Simulation summary

Task: estimate the RPBE result for a neutral missing Zr atom in monoclinic ordered Hf0.5Zr0.5O2 [P21/m, no. 11] (24-atom cell, from the pure elements) (remark: doubtful: it includes the strain energy of another functional's geometry).
Answer: E_f 15.5 eV

Task: estimate the SevenNet-0 (machine-learned potential) result for a neutral Si-on-Mg antisite in cubic ordered Mg2Sn0.5Si0.5O4 [F-43m, no. 216] (28-atom cell, from the pure elements).
Answer: E_f 3.7 eV

Task: estimate the MACE-MPA-0+D3(BJ) (machine-learned potential) result for a neutral missing Mg atom (site 2 of 2) in trigonal Mg5ZnO6 [P31m, no. 157] (36-atom cell, from the pure elements).
Answer: E_f 7.3 eV

Q: What does PBE+D3 give for a neutral Bi vacancy (site 6 of 8) in Bi4Se3Te3 [Pm] (40-atom cell, from the pure elements) (remark: doubtful: it includes the strain energy of another functional's geometry)?
A: The E_f is 1.9 eV.

Task: estimate the r2SCAN result for a neutral Si-on-Hf antisite (site 2 of 2) in Hf2GeSiO8 [I-4] (24-atom cell, from the pure elements) (remark: doubtful: it includes the strain energy of another functional's geometry).
Answer: E_f 7.6 eV

Q: What does PBE give for a neutral Al vacancy in InGaAlSb3 [P3m1] (24-atom cell, from the pure elements)?
A: The E_f is 1.9 eV.

Q: What does PBEsol give for a neutral missing Mg atom (next to 2 Ca and 10 Mg) in hexagonal CaMg14Nb [P-6m2, no. 187] (48-atom cell, from the pure elements)?
A: The E_f is 0.7 eV.

Task: estimate the rSCAN result for a neutral missing O atom (site 4 of 6) in trigonal La3YO6 [P3m1, no. 156] (30-atom cell, from the pure elements) (remark: doubtful: it includes the strain energy of another functional's geometry).
Answer: E_f 7.0 eV